Simulation summary

r²SCAN gives ordered RuGa0.5Al0.5 (P4/mmm) a (ρλ)_ab of 6.003 10⁻¹⁶ Ω m² and a ρλ product along [001] of 6.111 10⁻¹⁶ Ω m².
r²SCAN gives Hf2N2S (P63/mmc) a mean atomic volume of 14.2 A^3/atom.
r²SCAN+rVV10 predicts that antiperovskite Mn3PtN (remark: not the ground state) has a heat of formation of -0.65 eV/atom.
r²SCAN+D3(BJ) gives Hf2TiSe3Te3 (P3m1) (at 1 GPa) (remark: without LO-TO splitting) a highest phonon wavenumber at q = 0 (without LO–TO splitting) of 276 cm-1.
r²SCAN predicts that monoclinic copper germanium sulfide (-0.75% biaxial strain in the (001) plane) has a lattice constant a of 6.375 Å, a cell parameter along the b axis of 11.13 Å, a unit-cell edge length c of 6.468 Å, a density ρ of 4.526 g/cm^3, a mean nearest-neighbor separation of 2.239 Å and a shortest center-to-vertex distance in the Ge coordination polyhedron of 2.205 Å. In the lab, Cu2GeS3 (Cc) shows a = 5.3 Å (on the paper's own axes). In the lab, unstrained Cu2GeS3 (Cc) shows a density of 4.36 g/cm³.
rVV10 predicts that Ca3In3S3ICl2 (Cm) has a mean atomic volume of 29.6 A^3/atom.
HSE06 gives SrCa2Bi2 (P-3m1) a calculated direct gap Eg,dir of 1.413 eV.
r²SCAN gives Ba2SnPbO6 (C2/m) (+2% uniaxial strain along [100], other dimensions held) an E_strained − E_unstrained of 4.256 meV per atom and a uniaxial normal stress (compression negative) of 4.462 GPa.
r²SCAN predicts that FeCu4S4 (I-42m) (at 1.5 GPa) has a mean atomic volume of 16.4 A^3/atom.
HSE06 predicts that ordered Ta0.5Nb0.5W0.5Mo0.5 (I4/mmm) (-1.5% biaxial strain in the (001) plane) has an average DOS within approximately ±0.2 eV of the Fermi level of 0.551 states/eV per atom, an E_strained − E_unstrained of 10.01 meV per atom and an average in-plane stress (tensile positive) of -6.976 GPa.
M05 gives YCuSe2 (P2/m) (on the lattice of YCuS2) a calculated VBM–CBM gap of 1.99 eV.
PBEsol gives TbAgTe2 (P-421m) a lattice constant a of 6.968 Å, a unit-cell edge length c of 9.400 Å, a density ρ of 7.598 g/cm^3, a mean nearest-neighbor separation of 2.889 Å, a shortest center-to-vertex distance in the Ag coordination polyhedron of 2.860 Å and a maximum distance from Ag to its first-shell neighbors of 2.860 Å.